Simulation summary

TlAgCd2Te3 in P63/mmc, (0001) surface
functional: r2SCAN+rVV10
surface energy per unit area: 0.29 J m⁻²

GaSe in I-4, tetragonal, (211) surface plane
functional: r2SCAN+rVV10
surface energy per unit area: 0.53 J m⁻²

AlPtCe in Imm2, orthorhombic, (011) surface plane
functional: DFT (r2SCAN)
surface energy per unit area: 1.04 J m⁻²

Sr2O4 in Cmcm, orthorhombic, (111) surface plane
functional: DFT (r2SCAN)
surface energy per unit area: 0.43 J m⁻²

AgCO2F2 in P21/c, (100) surface
functional: DFT (r2SCAN)
surface energy per unit area: 0.12 J m⁻²

Sn4AuCs5 in I-4, tetragonal, (100) surface plane
functional: DFT (r2SCAN)
surface energy per unit area: 0.15 J m⁻²

hexagonal Mn5Ge3 in P6_3/mcm, hexagonal, (10-12) surface plane
functional: DFT-PBEsol
surface energy per unit area: 1.63 J m⁻²

BaSO4 in I-4, tetragonal, (100) surface plane
functional: DFT (r2SCAN)
surface energy per unit area: 0.40 J m⁻²

L21 InTiPd2, (111) surface plane
functional: DFT (r2SCAN)
surface energy per unit area: 1.61 J m⁻²

PtIr3Mn2Cr2 in P-4m2, tetragonal, (113) surface plane
functional: DFT (r2SCAN)
surface energy per unit area: 2.38 J m⁻²

GeF4 in I-43m, (110) surface
functional: DFT (r2SCAN)
surface energy per unit area: 0.06 J m⁻²

V2MgO5 in Cmcm, orthorhombic, (011) surface plane
functional: DFT (r2SCAN)
surface energy per unit area: 0.78 J m⁻²

Mg3Mn2Ge2Te7 in P3m1, (11-20) surface
functional: DFT (r2SCAN)
surface energy per unit area: 0.34 J m⁻²

ZnCoBaAs2 in I-4m2, tetragonal, (103) surface plane
functional: DFT-PBEsol
surface energy per unit area: 0.61 J m⁻²

Al3Ru2Mn in P-3m1, trigonal, (0001) surface plane
functional: DFT (r2SCAN)
surface energy per unit area: 2.10 J m⁻²

Lu2Ta3ReRu8OsSn5 in P1, (211) surface
functional: DFT (r2SCAN)
surface energy per unit area: 2.24 J m⁻²

Fe9Si in P4/mmm, tetragonal, (113) surface plane
functional: DFT (r2SCAN)
surface energy per unit area: 2.51 J m⁻²

perovskite NbCaO3, (201) surface plane
functional: DFT-PBEsol
remark: perhaps lowered by a distortion
surface energy per unit area: 1.27 J m⁻²

PtZnSi in F-43m, (331) surface
functional: DFT (r2SCAN)
surface energy per unit area: 1.13 J m⁻²

Ir2CeBa4O12 in R-3m, rhombohedral, (0001) surface plane
functional: DFT (r2SCAN)
surface energy per unit area: 0.50 J m⁻²

Al2Ta2Hf3Si in Cmcm, orthorhombic, (011) surface plane
functional: DFT (r2SCAN)
surface energy per unit area: 2.39 J m⁻²

Fe3As in P6_3/mmc, hexagonal, (0001) surface plane
functional: DFT (r2SCAN)
surface energy per unit area: 1.34 J m⁻²

Fe3CuO6 in Ia-3, cubic, (100) surface plane
functional: r2SCAN+U
surface energy per unit area: 1.61 J m⁻²

CuPtTa in Pnma, orthorhombic, (101) surface plane
functional: DFT (r2SCAN)
surface energy per unit area: 2.01 J m⁻²